First-principles data

[r²SCAN + Landauer transport] Cu at the Σ3 (112)[11̄0] symmetric tilt grain boundary (coherent twin) in bcc W, taking the place of tungsten atoms, 1.36 solute atoms per square nanometre (remark: this method missed its lab check on pure metals' clean boundaries; the functionals differ widely on the added resistance; may not be converged): increase in resistance-area product over the clean boundary = 0.143 fΩ m², areal resistance = 1.14 fΩ m², mean electron reflectivity = 48.8 %, area-normalized Landauer conductance = 0.4290 ×10¹⁵ S/m²
[r²SCAN + Landauer transport] Ti-decorated Σ3(112)/[11̄0] STGB in fcc-Rh, taking the place of rhodium atoms, 1.41 solute atoms per square nanometre (remark: this method missed its lab check on pure metals' clean boundaries; may not be converged): increase in resistance-area product over the clean boundary = 0.044 fΩ m², areal resistance = 0.412 fΩ m², mean electron reflectivity = 48.8 %, area-normalized Landauer conductance = 1.185 ×10¹⁵ S/m²
[PBEsol + Landauer transport] W at the Σ9 (221)[1-10] symmetric tilt grain boundary in fcc Ir, substituting for Ir, 1.13 solute atoms per nm² (remark: the same calculation in r2SCAN missed its lab check on pure metals' clean boundaries; may not be converged): increase in resistance-area product over the clean boundary = 0.050 fΩ m², areal resistance = 0.660 fΩ m², mean electron reflectivity = 56.6 %, area-normalized Landauer conductance = 0.8573 ×10¹⁵ S/m²
[PBEsol + Landauer transport] W at the Σ11 (332)[1-10] symmetric tilt grain boundary in fcc Cu, substituting for Cu, 3.34 solute atoms per nm² (remark: the same calculation in r2SCAN missed its lab check on pure metals' clean boundaries; may not be converged): increase in resistance-area product over the clean boundary = 0.395 fΩ m², areal resistance = 0.577 fΩ m², mean electron reflectivity = 39.3 %, area-normalized Landauer conductance = 0.6812 ×10¹⁵ S/m²
[PBEsol + Landauer transport] Ta substituting for Al at the (211) twin boundary of θ-CuAl₂, solute coverage 1.36 atoms/nm² (remark: the same calculation in r2SCAN missed its lab check on pure metals' clean boundaries; may include another fault beside the boundary; may not be converged): increase in resistance-area product over the clean boundary = 0.12 fΩ m², areal resistance = 0.987 fΩ m², mean electron reflectivity = 49.4 %, area-normalized Landauer conductance = 0.5001 ×10¹⁵ S/m²
[PBEsol + Landauer transport] Ru on the Ni site at the Σ3 (111)[11̄0] symmetric tilt grain boundary of CsCl-type NiAl, solute coverage 1.76 atoms/nm² (remark: the same calculation in r2SCAN missed its lab check on pure metals' clean boundaries; may not be converged): increase in resistance-area product over the clean boundary = 0.108 fΩ m², areal resistance = 0.787 fΩ m², mean electron reflectivity = 46.1 %, area-normalized Landauer conductance = 0.5851 ×10¹⁵ S/m²